DFT results

transition-state theory on ωB97M-V//r2SCAN+rVV10 gives the reaction [C2H3O2]* + Hf(MeCp)2Me2 → Me* + [C2H3O2]Hf(MeCp)2Me* (Hf(MeCp)2Me2 = dimethylbis(methylcyclopentadienyl)hafnium) at a full inhibitor layer of acetic acid (bound by AcOH + OH* → C2H3O2* + H2O; 6.7 per nm²), less one molecule per cell, on amorphous HfO2 with 6.7×10¹⁴ OH/cm² (surface cell area 1.19 nm², p = 10 Pa) (remark: not checked against measurements; one patch of a glass that a learned potential made; with estimated vibrations) a decadic logarithm of the rate coefficient in s⁻¹ for reaction out of the adsorbed state at 250 °C of -3.2.
transition-state theory on ωB97M-V//r2SCAN+rVV10 gives the reaction Mo(CO)6 → Mo(CO)5* + CO at a full inhibitor layer of benzotriazole (bound by benzotriazole + NH2* → C6H4N3* + NH3; 3.4 per nm²) on a-Si3N4 with 4.3 NH2/nm² and 4.3 NH/nm² (surface cell area 1.16 nm², p = 10 Pa) (remark: not checked against measurements; a higher saddle may lie on the way; from a constrained structure, not a true saddle; its edge-sharing tetrahedra may be unusually reactive; one patch of a glass that a learned potential made; the constraint may raise the top; the slab has a lower form; with estimated vibrations) a decadic logarithm of the rate coefficient in s⁻¹ for reaction out of the adsorbed state at 250 °C of -17.4.